DFT (PBEsol) gives the band of the rock of SiH2 bonded to two Si (one mode per cell) at the reacting site before the step H* + H* → H2(g) (with both atoms from the first of two neighbouring top atoms that aren't dimerised (SiH-H and SiH-H); each site atom also has an outer H) on H-terminated Si(001)-(2×1) (2.4 nm² cell) (remark: less sure, as it couples to atoms that were held) a wave number (harmonic) of 356 1/cm.